DFT results

## Li2HfCl6 (P-31m)
r2SCAN+rVV10 results
shear modulus: 21 GPa
Young's modulus: 53 GPa

## MgMo₂O₄ (Fd-3m, cubic)
r2SCAN+U results
shear modulus: 43 GPa
Young's modulus: 118 GPa

## ReFeB₄ (Pmma, orthorhombic)
GGA-PBEsol results
shear modulus: 233 GPa
Young's modulus: 562 GPa

## Hf12C8As5 (P-6m2)
r²SCAN results
shear modulus: 120 GPa
Young's modulus: 297 GPa